Simulation summary

r2SCAN meta-GGA predicts that the N-Sn pair (N<sub>O</sub>–Sn<sub>Hf</sub>) in m-hafnium oxide (charge +2, at a 3-fold site of O, C1 symmetry, local vibrational mode: the only one, mainly a stretch of O-N) has a fraction of the mode's kinetic energy localized on the defect's N atom of 0.56 and a fraction of the mode's kinetic energy on one O atom 1.40 Å from the defect N atom of 0.43.
HSE06+D3(BJ)//r²SCAN+rVV10 predicts that a single antimony adatom supported on monolayer ZrS<sub>2</sub> in the 1T phase (remark: not checked against measurements) has an E<sub>ads</sub> (vs. isolated atom, negative = bound) of -1.072 eV.
ωB97X-D3(BJ) gives gaseous Ni(CO)3(CNMe)⁻ (doublet, in loosely held pieces, anion of: tricarbonyl(methyl isocyanide)nickel) a Hirshfeld atomic charge of Ni of -0.19 e and a spin population (Hirshfeld) of the nickel atom of 0.09.
r²SCAN on HSE06 geometries predicts that the Ga-vacancy pair (Ga<sub>Si</sub>–V<sub>Si</sub>) in zinc blende SiGe (space group No. 216) (an ordered alloy, charge 0, spin 1/2, about C1 symmetry, nucleus: Si with 4 Ge at 2.39 to 2.41 Å, 2.4 Å from the atom with the most spin) has a local spin population from Voronoi analysis of 0.040 electrons.
HSE06 on r²SCAN geometries gives an O atom (bonded to 4 In at 2.12 to 2.23 Å) (the lower in coupling of 2 such) in In<sub>2</sub>O<sub>3</sub> (amorphous) (no defects, quench #7) (remark: such values missed their lab check; a learned potential made the glass) a ¹⁷O quadrupolar coupling constant C_Q of -1.98 MHz.
r²SCAN+rVV10 predicts that the etch step (*N)2Si(OH)2 + H2O(g) + H2O(g) → (*N)Si(OH)3 + *NH + H2O(g) (H2O breaking the Si-N back bond, with a second H2O as the proton's relay; once the site has reacted with 1 H2O) on NH<sub>2</sub>/NH-terminated β-Si<sub>3</sub>N<sub>4</sub>(10-10) (4.5 NH<sub>2</sub>/nm², 4.5 NH/nm²) (simulation box with 1.32 nm² in-plane area) has a ZPE correction to the activation energy from the adsorbed state of -0.09 eV, a change in zero-point energy from the separated reactants to the transition state of 0.10 eV, a ZPE correction to the coadsorption energy of both molecules before reaction of 0.19 eV and a ZPVE term in ΔE<sub>r</sub> (sep. reactants → sep. products) of 0.12 eV.
TASK predicts that an O vacancy near the interface of amorphous HfO2 on monolayer WSe2 (5.2 Å into the amorphous HfO2 from interface 1, at a site bonded to 4 Hf) (remark: one site in one model; shallow levels aren't counted; a nearby site is lower; a lower state of another sort isn't counted; a lower structure may be missing) has a thermodynamically stable charge state for a Fermi energy at the VBM of single-layer WSe<sub>2</sub> of 2 e and an equilibrium charge state (E<sub>F</sub> at the 1L-WSe<sub>2</sub> CBM) of 0.00 e.
HSE06-D3(BJ)//r²SCAN+rVV10 gives the reaction La-O-H* + LaCp3 → La-O-La(C5H5)2* + CpH (next cycle's ligand exchange; following O-H* + LaCp3 → O-La(C5H5)2* + CpH and then O-La(C5H5)2* + H2O → O-La(C5H5)(OH)* + CpH and then O-La(C5H5)(OH)* + H2O → O-La(OH)2* + CpH; the grafted La is bonded to two O and two OH of the surface) on α-cristobalite SiO2(101) with 4.9 single silanols per nm² (1.63 nm² cell) (remark: the reference surface relaxed to a lower form; the starting fragment isn't quite the equation's) a position of the reacted slab's lowest empty electronic state relative to E<sub>vac</sub> after release of any product gas of -1.28 eV.
r²SCAN on HSE06 geometries gives the Al-Hf pair (Al<sub>Y</sub>–Hf<sub>Y</sub>) in C-type yttrium oxide (charge 0, spin 1/2, on the Y site with 6 O at a mean 2.28 Å and the Y site with 6 O at a mean 2.28 Å, about C1 symmetry, nucleus: Al with 4 O at 1.81 to 1.88 Å, part of the defect, 3.37 Å from the atom with the most spin) (remark: the isotropic part lacks core polarization) an a<sub>iso</sub>(²⁷Al) of 15.3 MHz and a ²⁷Al anisotropic hyperfine constant b (A∥ = a + 2b) of 0.39 MHz.
ωB97M-V/SMD//B3LYP-D4 gives scission of the In-O linkage in In(OH)<sub>2</sub>(H<sub>2</sub>O)-OGa(OH)<sub>2</sub>(H<sub>2</sub>O), a cluster model for an oxide containing In, Ga, Zn or Sn such as IGZO or ITO, by the HF<sub>2</sub>⁻ anion in water (extra explicit waters: 3, etchant: 1 M, path: new group binds to the metal first) (remark: this method missed its lab check; includes the metal's uptake of water; the metal may hold too few waters; forms with a further bridge, which can be much lower, were left out) a ΔE<sub>elec</sub> of the product complex vs. separated reactants of -142.9 kJ mol⁻¹.
a collision-limit estimate on ωB97M(2)//PBE0-D3(BJ) gives the gas-phase reaction Hf(OMe)3(OEt) → Hf(OMe)3 + OEt (remark: not checked against measurements) a log10 k<sub>∞</sub> (s⁻¹), upper bound, 200 °C of -33.8, a log10 k<sub>∞</sub> (s⁻¹), upper bound, 300 °C of -24.3 and a log10 k<sub>∞</sub> (s⁻¹), upper bound, 400 °C of -17.6.
r²SCAN on HSE06 geometries predicts that the Zn-F pair (Zn<sub>Ga</sub>–F<sub>i</sub>) in wurtzite gallium nitride (charge -1, spin 1/2, about Cs symmetry, nucleus: Ga with 4 N at 1.89 to 1.96 Å, 1.89 Å from the atom with the most spin) (remark: the isotropic part lacks core polarization; in a test radical the isotropic part was over 25% off the all-electron value) has an isotropic hf interaction constant a of ⁶⁹Ga of -104 MHz and a dipolar hyperfine coupling T(⁶⁹Ga) (A∥ = A<sub>iso</sub> + 2T) of 2.01 MHz.
r²SCAN+rVV10 predicts that the etch step (*C)SiF3 + HF(g) + H2O(g) → *CH + H2O(g) + SiF4(g) (HF breaking the last Si-C back bond, with H2O as the proton's relay; once the site has reacted with 2 HF) on 4H-SiC(0001), with one H on each top Si atom (0.98 nm² cell) (remark: may include the relief of strain in an etched pit; on the hexagonally stacked one of this polytype's two terraces) has a r(C–H) (newly formed bond, product) of 1.08 Å.
TASK gives a V_O–F complex near the m-HfO<sub>2</sub>(001)/a-SiO<sub>2</sub> interface (6.2 Å into the a-SiO<sub>2</sub> from interface 1) (remark: one site in one model; the same calculation in HSE06 missed its lab check) a trap energy above the monoclinic HfO<sub>2</sub> valence band, +1/-1 transition of 4.25 eV.
r²SCAN ΔSCF on HSE06 geometries gives an N atom (bonded to 2 Al at 1.87 to 1.89 Å and 2 Ga at 1.95 to 1.99 Å; 3.3 Å from the defect's centre; 4.1 Å into the Al0.25Ga0.75N from the interface at the Ga face (0001) of Al0.25Ga0.75N) at an N vacancy (charge -1; 4.0 Å into the Al0.25Ga0.75N from the interface at the Ga face (0001) of Al0.25Ga0.75N) in a stack of Al<sub>2</sub>O<sub>3</sub>/Al<sub>0.25</sub>Ga<sub>0.75</sub>N(0001) stack (remark: atoms' shifts narrowly missed their lab check; one small model of the interface; the glass has partly ordered) an E<sub>B</sub>(N 1s) − ⟨E<sub>B</sub>⟩(N 1s inside defect-free Al<sub>0.25</sub>Ga<sub>0.75</sub>N) of -0.85 eV.
binary-encounter-Bethe (BEB) theory on G0W0 levels//ωB97X-D3(BJ) gives gaseous GeH2(C2H4) (name: (ethylene)dihydridogermanium) (remark: this method missed its lab check) a peak electron-impact TICS of 10.9 Å².